When a (100)-oriented surface of HfGeO4 (hafnium germanate) (P-421m, tetragonal) (9.2 Å thick layer) is calculated with r²SCAN, the surface energy is 1.17 J/m².

When MgSb2 (Cmce, orthorhombic) is calculated with r²SCAN, the formation energy is -0.18 eV per atom.

When Hg2Cd3ZnS4Se2 (P1, triclinic) is calculated with r²SCAN, the hole mass (harmonic mean over directions) is 0.234 m_e and the energy of mixing from Cd3Hg3S4Se2 and Zn3Cd3S4Se2 in the P1 structure is -6.273 meV/atom.

We ran SCAN+rVV10 on a (100)-oriented surface of PtCa2O4 (Pbam, orthorhombic) (11.4 Å thick layer) and found that its ionization potential is 4.42 eV.

When a (110)-oriented surface of PtCaP (Pmc21, orthorhombic) (3.8 Å thick layer) is calculated with r²SCAN+D3(BJ), the electron affinity is 1.98 eV.

When Au4PbTi11 (Cc, monoclinic) (dopant pair: middle) is calculated with HSE (remark: doubtful: it includes the strain energy of another functional's geometry), the interaction energy of the pair (negative for attraction) is -0.024 eV.

When TiCu2 (P6/mmm) is calculated with HSE (remark: doubtful: it includes the strain energy of another functional's geometry), the formation energy is -0.02 eV per atom.

When a (11-20)-oriented surface of Ga4MgSr (P-6m2, hexagonal) (11.0 Å thick layer) is calculated with HSE, the calculated band gap is 0.00 eV.

When Ta substituting for Nb in Sr2NbN3 (C2/c) (1 in 4) is calculated with SCAN+rVV10 (remark: doubtful: it includes the strain energy of another functional's geometry), the substitution energy is -0.29 eV.

We ran r²SCAN on a (11-20)-oriented surface of Zr4GeC2S (P-6m2, hexagonal) (5.0 Å thick layer) and found that its mean distance to the nearest neighbour is 2.318 Å, its distance between the film's outermost nuclei is 3.897 Å and its shortest distance between two atoms is 2.169 Å.

We ran HSE on the neutral As vacancy in AlGa3P2As2 (Fmm2, orthorhombic) (periodic cell with 32 atoms) and found that its calculated widest gap near the Fermi level is 0.570 eV, its calculated gap between filled and empty levels is 0.159 eV, its net spin moment of the cell is 1 μB and its largest spin moment on one atom is 0.106 μB.

When a (010)-oriented surface of YBa2S3 (C2/m, monoclinic) (18.9 Å thick layer) is calculated with r²SCAN+rVV10+SOC, the density of states within about 0.2 eV of the Fermi level is 0.324 states/eV per atom.

When InRhFeHf (F-43m, cubic) is calculated with HSEsol, the density of states within about 0.4 eV of the Fermi level is 0.110 states/eV per atom.

We ran HSE on a (110)-oriented surface of AuY2Mg (P4/mmm, tetragonal) (7.8 Å thick layer) and found that its density of states within about 0.2 eV of the Fermi level is 0.738 states/eV per atom.

We ran PET-OMat-S (machine-learned potential) on a (110)-oriented surface of Ir3Se2Te4 (C2/m, monoclinic) (3.9 Å thick layer) and found that its surface energy is 0.70 J/m².

When In3Sr2 (Fdd2, orthorhombic) is calculated with GGA-PBEsol (remark: without LO-TO splitting), the highest zone-center phonon frequency is 149 cm⁻¹.